Calculated properties

## ordered ZnSe₀.₇₅S₀.₂₅ (P4̄3m)
PET-OMat-S (machine-learned potential) results
formation energy referenced to the F4̄3m phases of ZnS and ZnSe: 7.220 meV/atom